Calculated properties

Task: estimate the ωB97X-D3(BJ) result for gaseous RhCl(NH2)⁻ (triplet, anion of: amidochlororhodium).
Answer: Hirshfeld partial charge on rhodium -0.05 e, Hirshfeld partial charge on chlorine -0.55 e, Hirshfeld charge of the amido ligand -0.40 e, Rh Hirshfeld spin population 1.79, Cl Hirshfeld spin population 0.06 and Hirshfeld ρ_spin(NH2) 0.15

Task: estimate the HSE06-D3(BJ)//r2SCAN+rVV10 result for the reaction Ru(tmm)(CO)3 → Ru(tmm)(CO)2* + CO (Ru(tmm)(CO)3 = tricarbonyl(trimethylenemethane)ruthenium) at a full inhibitor layer of (dimethylamino)dimethyl(3,3,3-trifluoropropyl)silane (bound by SiMe2(C2H4CF3)(NMe2) + H* → SiC5H10F3* + C2H7N; 0.7 per nm²) on methylated a-SiO2 (SiOCH model) with 2.8 Si-CH3 and 1.4 OH per nm² (1.45 nm² supercell) (remark: not checked against measurements; one patch of a glass that a learned potential made; the slab may have a lower form).
Answer: ΔE‡ relative to the separated reactants 1.32 eV, activation energy Ea referenced to the adsorbed state 1.95 eV, inhibitor-induced shift in transition-state energy (inhibited minus uninhibited surface, each at its best site) 0.17 eV, ΔE_rxn (separated reactants → adsorbed products) 1.31 eV and energy of the separated products relative to the separated reactants 1.45 eV

Task: estimate the GGA-PBEsol result for a perovskite cell of 4 SrTiO3 units with 1 of its titanium atoms replaced by cerium (stress-free, space group P1, pseudocubic axes a ≤ b ≤ c) (remark: the same calculation in r2SCAN+rVV10 missed its lab check; the cell is polar, so this may be a frozen ferroelectric's response; omits the quantum motion that keeps real SrTiO3 non-polar).
Answer: soft-mode frequency ωs in the a direction 104 1/cm, soft-mode frequency ωs in the b direction 205 1/cm, c-axis soft-mode frequency 79 1/cm, fractional soft-mode contribution to ε_ion along a 0.11, fraction of the b-axis ionic permittivity due to the soft mode 0.11 and Δε_soft/ε_ion along c 0.24

Q: What does RPBE//rev-vdW-DF2 give for CCHCHCHCC* → CCHCCHCC* + H* on Ru(10-15) (remark: the barrier may be far too high, as the path may not begin at the reactant's lowest pose)?
A: The Ea from the adsorbed reactant is 1.71 eV.

Q: What does r²SCAN give for an added hydrogen atom in amorphous Mo2C (not ZPE-corrected, mean across cells) (remark: not checked against measurements; a learned potential made the glass)?
A: The lowest site solution energy per atom referenced to gaseous H2 is -0.15 eV.

Q: What does PBE0-D3(BJ) give for the gas-phase reaction Ti(MeCp)(OtBu)3 → Ti(MeCp)(OH)(OtBu)2 + Me2C=CH2 (remark: not checked against measurements)?
A: The ΔH(298 K) of reaction is 80.8 kJ/mol and the ΔS_rxn at 298 K and 1 bar is 195 J/(mol K).

Task: estimate the HSE06 on r2SCAN geometries result for an O atom (of a hydroxyl; neighbours Ga at 1.97 Å (which has 5 O), Zn at 2.04 Å (5 O); H at 0.974 Å; 0.97 Å from the defect) at interstitial H (charge -1; as a hydroxyl; nearest metals Ga at 2.4 Å, Zn at 2.4 Å, Ga at 2.7 Å, Ga at 2.8 Å and Ga at 2.8 Å) in amorphous Ga-Zn mixed oxide with a molar Ga-to-Zn ratio of 1:1 (remark: such values missed their lab check; a learned potential made the glass; metals trap two of the electrons, and in HSE06 such forms are almost never as stable as charge +1; includes a lasting rearrangement of the glass).
Answer: ¹⁷O C_Q 6.69 MHz and η (EFG) 0.63

Q: What does LAK on r2SCAN geometries give for an In atom (neighbours O at 2.05, 2.10, 2.14, 2.16, 2.41 and 2.60 Å; nearest metal Zn at 2.91 Å; 3.26 Å from the defect) at interstitial H (charge +1; as a hydroxyl; nearest metals Zn at 2.3 Å, In at 2.5 Å, Zn at 2.8 Å, In at 2.9 Å and Zn at 3.1 Å) in amorphous InGaZnO4 generated with a cooling rate of 270 K/ps (remark: such values missed their lab check, which had only other elements; a learned potential made the glass)?
A: The ¹¹⁵In nuclear quadrupole coupling constant (C_Q) is -140 MHz and the η (EFG) is 0.40.

Task: estimate the HSE06 on r2SCAN geometries result for an extra Ru atom in amorphous Hf2Si2O5N2 (charge +4, Fermi level at mid-gap, mean over cells' lowest sites) (remark: not checked against measurements; a learned potential made the glass).
Answer: formation energy with μ_Ru set to the energy of an isolated Ru atom -0.24 eV

Q: What does r2SCAN+rVV10 give for the Mo_n cluster (n = 3) adsorbed on a 1T-phase SnS2 monolayer (lowest-energy 3D or upright configuration)?
A: The shortest Mo-Mo distance in the cluster is 2.10 Å, the minimum distance to surface S atoms is 2.31 Å, the net Bader charge of the cluster is 1.46 e, the net spin magnetization of the cluster by Hirshfeld partitioning is 0.1 μ_B and the adhesion energy relative to the free cluster frozen in its supported geometry (positive = bound) is 4.70 eV.

Q: What does r2SCAN + T-matrix and Boltzmann transport give for Li in an interstitial position in alpha-gallium sesquioxide (+1 charge state, 1 × 10²⁰ defects per cm³, excluding scattering by free carriers, isotropic average) (remark: this method missed its lab check on dopants that give free carriers; the defect's scattering is probably a little low)?
A: The κL (300 K, boundary MFP 20 nm) is 5.62 W m⁻¹ K⁻¹, the κL (300 K, boundary MFP 100 nm) is 8.66 W m⁻¹ K⁻¹ and the κL (300 K, boundary MFP 1000 nm) is 12.8 W m⁻¹ K⁻¹.

Task: estimate the HSE06+rVV10 on r2SCAN+rVV10 geometries result for Mo single atom + V_Se(top) + V_Se(bottom), same column, in free-standing 1H-WSe2 monolayer (relaxed adsorbed position, 79 atoms per periodic cell of the sheet).
Answer: HOMO energy relative to the vacuum level on the atom's side -5.04 eV and lowest unoccupied eigenvalue aligned to the electrostatic vacuum potential on the atom's side -3.81 eV